| Crystal | Symmetry | Functional | Spin polarisation of the current along its most favourable direction [%] | Largest altermagnetic band splitting [eV] | Average AM spin splitting [eV] | Energy by which the lowest altermagnetic ordering is favored over its best non-AM competitor [meV per magnetic atom] |
|---|---|---|---|---|---|---|
| CrOsO4 | P-421m | r2SCAN+U | 0.0 | 0.00 | 0.000 | -18.1 |